DFT results

compound	method	remark	thermochemical threshold at 0 K [eV]
gas-phase EI fragmentation pathway GaHBr + e⁻ → GaH + Br⁺ + 2e⁻	PBE0-D3(BJ)//ωB97X-D3(BJ)	not checked against measurements	14.23
gas-phase dissociative ionization e⁻ + SiH(OMe)2 → SiH(OMe) + OCH3⁺ (rearranged) + 2 e⁻	B2GP-PLYP-D3(BJ)//ωB97X-D3(BJ)	not checked against measurements	10.56